First-principles data

Q: What does LDA give for W3ReS6Se2 (P3m1)?
A: The density of states within about 0.4 eV of the Fermi level is 0.252 states/eV per atom and the largest spin moment on one atom is 0.001 μB.

Task: estimate the r2SCAN+rVV10 result for WV3SeTe7 (Pm) (+1% biaxial strain in the (001) plane).
Answer: density of states within about 0.4 eV of the Fermi level 0.630 states/eV per atom, energy relative to the unstrained cell 2.011 meV/atom and mean in-plane stress, positive in tension 1.318 GPa

Q: What does PBE give for W$_{6}$Cr$_{7}$ (R$\bar{3}$m) (+0.75% biaxial strain parallel to (0001)) (remark: doubtful: the average over energy may be far from the value at the Fermi level itself, and can even change the other way)?
A: The density of states within about 0.4 eV of the Fermi level is 1.077 states/eV per atom.

Q: What does WC give for Ti$_{3}$AlC$_{2}$ (P6$_{3}$/mmc) (+3% uniaxial strain parallel to [0001])?
A: The density of states within about 0.4 eV of the Fermi level is 0.347 states/eV per atom, the energy relative to the unstrained cell is 9.733 meV/atom and the uniaxial stress, positive in tension is 8.106 GPa.

Task: estimate the PBEsol result for Fe$_{3}$PtNi$_{8}$ (Pmmm) (-1.5% biaxial strain parallel to (100)).
Answer: density of states within about 0.4 eV of the Fermi level 0.899 states/eV per atom, spin polarisation near the Fermi level -55.15 %, largest spin moment on one atom 2.879 μB, energy relative to the unstrained cell 5.093 meV/atom and mean in-plane stress, positive in tension -4.814 GPa

Task: estimate the optB88-vdW result for MoSn$_{4}$S$_{10}$ (P$\bar{3}$m1) (at 6 gigapascals) (remark: doubtful: the average over energy may be far from the value at the Fermi level itself, and can even change the other way).
Answer: density of states within about 0.4 eV of the Fermi level 0.195 states/eV per atom

Task: estimate the PBEsol result for Si$_{8}$Ge$_{7}$C (F$\bar{4}$3m).
Answer: density of states within about 0.4 eV of the Fermi level 0.104 states/eV per atom

Q: What does PBEsol give for Al$_{8}$C$_{3}$Sn$_{3}$ (C2/m) (remark: doubtful)?
A: The density of states within about 0.4 eV of the Fermi level is 0.255 states/eV per atom.

Task: estimate the rev-vdW-DF2 result for W$_{2}$Ta$_{2}$Se$_{3}$Te$_{5}$ (P3m1) (remark: doubtful).
Answer: density of states within about 0.4 eV of the Fermi level 0.438 states/eV per atom

Task: estimate the LDA result for CoNi$_{3}$Si$_{2}$ (P2$_{1}$/m) (+1.2% biaxial strain parallel to (001)).
Answer: density of states within about 0.4 eV of the Fermi level 0.502 states/eV per atom, energy relative to the unstrained cell 3.367 meV/atom and mean in-plane stress, positive in tension 4.202 GPa

Q: What does optB88-vdW give for HfNb$_{3}$O$_{8}$ (P$\bar{4}$2m)?
A: The density of states within about 0.4 eV of the Fermi level is 0.692 states/eV per atom.

Q: What does LDA give for GeBiSbTe₄ (#12) (remark: doubtful: the average over energy may be far from the value at the Fermi level itself, and can even change the other way)?
A: The density of states within about 0.4 eV of the Fermi level is 0.436 states/eV per atom.

Q: What does optB88-vdW give for MoReTe$_{4}$ (C2/m) (-2.4% uniaxial strain parallel to [010])?
A: The density of states within about 0.4 eV of the Fermi level is 0.369 states/eV per atom.

Q: What does PBEsol give for Mn4InAlB4 (Cmmm) (spins alternating (100) planes)?
A: The density of states within about 0.4 eV of the Fermi level is 0.707 states/eV per atom, the largest spin moment on one atom is 0.000 μB and the energy relative to the ferromagnetic start is 0.71 meV per Mn atom.

Task: estimate the PBEsol result for Al$_{4}$Ga$_{3}$N$_{5}$As$_{2}$ (R3m).
Answer: density of states within about 0.4 eV of the Fermi level 0.155 states/eV per atom

Q: What does LDA give for MoReSn$_{2}$Se$_{8}$ (P3m1) (lattice fixed to that of MoReSn$_{2}$S$_{8}$)?
A: The density of states within about 0.4 eV of the Fermi level is 0.510 states/eV per atom.

Q: What does LDA (VWN) give for ZrNbN2 (P-3m1)?
A: The density of states within about 0.4 eV of the Fermi level is 0.403 states/eV per atom.

Task: estimate the PBEsol result for Ir$_{5}$B$_{4}$ (P6$_{3}$/mmc) (+3% biaxial strain parallel to (0001)).
Answer: density of states within about 0.4 eV of the Fermi level 0.407 states/eV per atom and mean in-plane stress, positive in tension 9.309 GPa

Task: estimate the PBEsol result for Hf$_{5}$ZrN$_{6}$ (P$\bar{6}$m2) (at 8 gigapascals).
Answer: density of states within about 0.4 eV of the Fermi level 0.238 states/eV per atom

Task: estimate the r2SCAN result for VRu$_{2}$TaO$_{8}$ (Cmm2) (lattice fixed to that of VNb$_{2}$TaO$_{8}$) (remark: doubtful).
Answer: density of states within about 0.4 eV of the Fermi level 0.397 states/eV per atom and spin polarisation near the Fermi level -18.56 %

Q: What does r2SCAN+rVV10 give for Co$_{4}$GeSi$_{3}$ (P2$_{1}$) (+1.2% uniaxial strain parallel to [010])?
A: The density of states within about 0.4 eV of the Fermi level is 0.506 states/eV per atom.

Q: What does PBEsol give for La$_{3}$FeAl$_{2}$O$_{9}$ (Cmmm)?
A: The density of states within about 0.4 eV of the Fermi level is 0.212 states/eV per atom, the spin polarisation near the Fermi level is -78.67 % and the largest spin moment on one atom is 1.163 μB.

Task: estimate the PBEsol result for HfVO$_{4}$ (Pc) (-3% biaxial strain parallel to (001)).
Answer: density of states within about 0.4 eV of the Fermi level 0.348 states/eV per atom, spin polarisation near the Fermi level 93.58 %, largest spin moment on one atom 0.968 μB, energy relative to the unstrained cell 22.93 meV/atom and mean in-plane stress, positive in tension -11.76 GPa

Task: estimate the rSCAN result for Ti2Pt2GeSi (Pmn21) (remark: doubtful: the average over energy may be far from the value at the Fermi level itself, and can even change the other way).
Answer: density of states within about 0.4 eV of the Fermi level 0.393 states/eV per atom

Task: estimate the PBEsol result for MnPBr (Pca21) (spins ferromagnetic).
Answer: density of states within about 0.4 eV of the Fermi level 0.726 states/eV per atom, spin polarisation near the Fermi level -75.27 % and largest spin moment on one atom 1.170 μB

Q: What does PBE+D3(BJ) give for HfWSi$_{2}$O$_{8}$ (C2/m)?
A: The density of states within about 0.4 eV of the Fermi level is 0.220 states/eV per atom.

Q: What does RPBE give for SnSi$_{2}$Ge$_{3}$ (Cm)?
A: The density of states within about 0.4 eV of the Fermi level is 0.076 states/eV per atom and the energy relative to the Cm order with 44% unlike pairs is 3.467 meV/atom.

Q: What does PBE+D3(BJ) give for ReW₃S₄Se₄ (#156)?
A: The density of states within about 0.4 eV of the Fermi level is 0.232 states/eV per atom.

Task: estimate the PBE+D3(BJ) result for Pt$_{4}$SSe$_{4}$Te$_{3}$ (Pm) (under +2.4% shear between [010] and [001]) (remark: doubtful).
Answer: density of states within about 0.4 eV of the Fermi level 0.311 states/eV per atom

Task: estimate the PBEsol result for B2 PdMn (+3% biaxial strain parallel to (110)).
Answer: density of states within about 0.4 eV of the Fermi level 0.578 states/eV per atom, largest spin moment on one atom 3.830 μB, energy relative to the unstrained cell 15.71 meV/atom and mean in-plane stress, positive in tension 5.840 GPa
As measured, unstrained PdMn (CuAuI type, P4/mmm) has an ordered moment of 4.4 μB (for Mn, 298 K, neutron diffraction).

Task: estimate the PBE result for TaNbCN (Pmm2).
Answer: density of states within about 0.4 eV of the Fermi level 0.504 states/eV per atom and energy relative to the Cm order with 75% unlike pairs -0.752 meV/atom

Q: What does PBE+SOC give for SnGe$_{3}$ (Cm) (under +3% shear between [001] and [100])?
A: The density of states within about 0.4 eV of the Fermi level is 0.102 states/eV per atom.